AMSET without the carriers' screening of phonons (r²SCAN's bands fitted to HSE06's, with spin-orbit coupling) gives GeSi7 in P-43m an AMSET thermopower at 600 K for 10¹⁹ cm⁻³ hole doping of 425 μV/K, a polar optical phonon scattering rate of holes in the pure crystal at 600 K of 0 per ps, a Fröhlich scattering fraction for holes in the impurity-free crystal at 600 K of 0.00 % and an AMSET-predicted p-type electrical conductivity at a carrier density of 10¹⁹ cm⁻³ and T = 600 K of 326 S/cm.